Simulation summary

HSE06 predicts that a F–Zr defect pair (FO–ZrAl) in corundum (Al$_{2}$O$_{3}$) (charge -1, spin 1/2, about C1 symmetry, nucleus: Al with 5 O at 1.89 to 2.05 Å, 3.06 Å from the atom with the most spin) has a ²⁷Al C$_{Q}$ of -10.4 MHz, an electric field gradient asymmetry parameter of 0.24, a net spin within the atom's Voronoi cell of 0.015 electrons, a s-orbital spin population in the atom's PAW sphere of -0.004 electrons, a site-projected net spin of p character (PAW sphere) of -0.001 electrons and an atomic d spin population ρ$_{d}$ (PAW sphere) of 0.001 electrons.

PBEsol on r²SCAN geometries gives an interstitial Ga impurity in hydrogenated silicon carbonitride dielectric (amorphous SiCN:H, [H] = 21 at.%) (charge +2, Fermi level at mid-gap, mean over cells' lowest sites) (remark: not checked against measurements; the glass is a bond-switching model; the guest binds to a flaw of the glass in some cells; the glass settled further in some cells) a solution energy with bulk gallium as the reference state of 1.87 eV and a dissolution energy with respect to a free Ga atom of -1.19 eV.

rev-vdW-DF2 gives chd* → cyclo[CH$_{2}$CHCHCHCHCH]* + H* over ruthenium (0001) precovered with 4.9 C$_{2}$H$_{5}$ adsorbates per nm² (1.02 nm² cell, chd: 1,3-cyclohexadiene) (remark: this method missed its lab check on clean surfaces' barriers; the layer has a lower arrangement that the search missed; the layer rearranges into a higher form than its reference, and a lower one may exist; the search may have missed a lower arrangement of the layer; any barrier to entering the layer is left out) an apparent activation barrier, referenced to the gas-phase reactant of -0.54 eV.

r²SCAN ΔSCF on r²SCAN+rVV10 geometries predicts that a surface O atom (bonded to Si, and to Sb of the adsorbate; accepting an H bond from O; 0.7 Å below the adsorbate-free surface's top heavy atom; one of 2 alike) beside the adsorbed product of the step O-H* + O-Sb(NMe2)2* → (O)2Sb(NMe2)* + HNMe2 (earlier: Sb(NMe2)3 binds at O-H and loses NMe2 as HNMe2) on amorphous SiO$_{2}$ surface at a coverage of 4.1 OH per nm² (coverage 0.69 per nm²) (remark: its lab check passed, but had no case like this; one small patch, and a learned potential made the glass; the surface is metastable, as it has a lower form; the product may have lower forms; less sure, as electrons probably drifted into a level that the hole pulls down) has an O 1s core-level binding energy (CLBE, from the surface's pre-adsorption vacuum level, aligned to one measured peak) of 536.90 eV, an O 1s chemical shift referenced to the substrate's own O 1s line of -1.30 eV and a final-state contribution to the O 1s core-level shift relative to the substrate peak of -0.60 eV.

r²SCAN-D4/SMD//B3LYP-D4 gives the aqueous cleavage of the Sn-O bond of Sn(CH3)(OH)2-OSn(OH)2CH3 (a cluster model of a tin-oxo resist) by oxalic acid (3 further explicit waters, etchant at 1 mol/L, a path on which the metal first binds the new group) (remark: this method missed its lab check; the vibrations don't confirm a saddle; includes the metal's uptake of water; the metal may hold too few waters; forms with a further bridge, which can be much lower, were left out) a ΔG(separated reactants → transition state 2) for forming the Sn–O bond at 25 °C of -52.1 kJ/mol.

r²SCAN ΔSCF on r²SCAN+rVV10 geometries gives an S atom (bonded to H and C, and to Ga of the surface) of intact adsorbed EtSH on clean GaN(10$\bar{1}$0) slab (coverage 1.01 per nm²) (remark: not checked against measurements; at best metastable, as a reacted form is lower) a S 2p3/2 binding energy shift vs. S bound to H and C in gaseous EtSH of 0.26 eV, an initial-state part of the S 2p3/2 shift (relative to S bonded to H and C in gaseous EtSH) of 2.19 eV and a final-state (screening) part of the S 2p3/2 shift (relative to S bonded to H and C in gaseous EtSH) of -1.93 eV.

DD-r²SCAN predicts that a Bi–C defect pair (Bi$_{\mathrm{Si}}$–C$_{\mathrm{i}}$) in Si-I (net spin 0 μB at charge +1 and 1 μB at charge 0, in a metastable form at charge 0) (remark: such values missed their lab check) has a vertical luminescence energy for conduction-band electron capture, initial defect charge +1 of 0.46 eV, an optical ionization energy (vertical) for electron detrapping from charge 0 of 0.71 eV, a vertical luminescence energy for valence-band hole capture, initial defect charge 0 of 0.44 eV and a vertical absorption energy for exciting a valence band electron to the defect at charge +1 of 0.69 eV.

HSE06 gives an O–Zr defect pair (ON–ZrAl) in w-AlN (charge -1, spin 1/2, about Cs symmetry, nucleus: N with 3 Al at 1.85 to 1.88 Å and 1 Zr at 2.12 Å, 2.12 Å from the atom with the most spin, mean of 2 alike) an isotropic hyperfine parameter A$_{iso}$ of ¹⁴N of -0.28 MHz, an axial part b of the ¹⁴N hyperfine interaction (A∥ = a$_{iso}$ + 2b) of 1.45 MHz, a ¹⁴N NQCC of -0.83 MHz, an electric field gradient asymmetry parameter of 0.48, a net spin within the atom's Voronoi cell of 0.042 electrons and a site-projected net spin of p character (PAW sphere) of 0.009 electrons.

r2SCAN predicts that a P interstitial defect (P$_{\mathrm{i}}$) in Ni$_{3}$Si in Pm$\bar{3}$m, no. 221 (under 1 bar each of PH3 and H2, if no compound forms) (remark: not checked against measurements; the small cell strains the interstitial, raising its energy) has a log₁₀ solubility of P (P/host atomic ratio) at 100 °C of -38.1, a log₁₀ solubility of P (P/host atomic ratio) at 400 °C of -20.6 and a log₁₀ solubility of P (P/host atomic ratio) at 800 °C of -12.3.

RPBE on rescaled r²SCAN geometries gives a free-standing 1.06 nm diameter [001] nanowire of TiSi in Pnma, no. 62 (30 atoms per repeat, as Ti15Si15) a g(E$_{F}$), electronic density of states per atom at the Fermi level of 0.787 states/(eV atom).

transition-state theory on rev-vdW-DF2//r²SCAN+rVV10 predicts that the reaction O-H* + SiH3Cl → O-SiH3* + HCl (first ligand exchange) on hydroxylated m-HfO$_{2}$($\bar{1}$11) surface with 2.3 nm⁻² terminal and 2.3 nm⁻² bridging OH (1.31 nm² cell) (remark: r2SCAN+rVV10 missed its lab check on barriers; a higher saddle may lie on the way; a lower path may exist; other bonds change too) has a base-10 logarithm of the forward reaction rate constant (s⁻¹) from the adsorbed complex at 400 °C of 5.4.

r2SCAN predicts that a Zn atom (neighbours O at 1.89, 2.00, 2.01 and 2.14 Å; nearest metal Ga at 2.97 Å; 2.6 Å from the defect) at interstitial H (charge +1; as a hydroxyl; nearest metals Zn at 2.6 Å, Zn at 2.6 Å, Zn at 2.7 Å, Zn at 3.1 Å and Ga at 3.4 Å) in amorphous oxide of Ga and Zn in the atomic ratio 1:5 (remark: not checked against measurements; a learned potential made the glass; includes a lasting rearrangement of the glass; without the cell's charged background, about 0.2 eV higher per unit of positive charge; with the core hole its sign may differ) has an initial-state ΔBE(Zn 1s) vs. the Zn mean in the defect-free film of 0.21 eV and a defect-induced initial-state shift in the Zn 1s binding energy of the same atom of 0.34 eV.